Computed values

Q: What does HSE06-D3//r²SCAN+rVV10 give for AlCl3 on fluorinated anatase-phase TiO2(101) with terminal and bridging F densities of 5.2 and 5.2 nm⁻² (intact molecule, surface coverage 0.86 nm^-2) (remark: not checked against measurements)?
A: The E_ad referenced to 0.5 Al2Cl6 is -0.36 eV.

Task: estimate the rev-vdW-DF2//r²SCAN+rVV10 result for BH3 adsorbed on Cl-terminated Si(100)-(2×1) with one Cl per dimer atom (intact molecule, surface coverage 0.85 nm^-2) (remark: not checked against measurements; at best metastable, as a reacted form is lower in r2SCAN+rVV10).
Answer: E_ad referenced to 0.5 B2H6 0.71 eV